Simulation summary

Within ωB97M-V//PBE0-D3(BJ), the gas-phase reaction ReI4 → ReI3 + I (remark: a ground state's spin is unsure) is found to have a bond dissociation enthalpy at 298 K of 177.4 kJ/mol, a Gibbs energy of reaction at 298 K and 1 bar of 135 kJ/mol, a Gibbs energy of reaction at 500 K and 1 bar of 104 kJ/mol and a Gibbs energy of reaction at 700 K and 1 bar of 73 kJ/mol.
Within PBE0-D3(BJ), the gas-phase reaction In(iBu)Cl2 → InCl2 + iBu (remark: not checked against measurements) is found to have a bond dissociation enthalpy at 298 K of 245.1 kJ/mol and a reaction entropy at 298 K and 1 bar of 190 J/(mol K).